gaseous MgH(OEt), name: ethoxohydridomagnesium by ωB97X-D3(BJ) → Mg-H distance (center to ligand) 1.689 Å, Mg-O distance 1.768 Å, H-Mg-O angle 179 degrees